1. MgCd<sub>4</sub>S<sub>2</sub>Se<sub>3</sub> (space group R3m, #160), uniaxial [0001] strain of -1.5%: HSE06 volume per atom 26.8 A^3/atom
2. ordered Cs<sub>0.5</sub>K<sub>0.5</sub>H (space group R3m, #160): r²SCAN+D4 volume per atom 26.2 A^3/atom
3. CdSc<sub>4</sub>P<sub>4</sub>S (space group R3m, #160): PBEsol volume per atom 25.1 A^3/atom
4. tantalum phosphide (space group R3m, #160): AM05 volume per atom 15.5 A^3/atom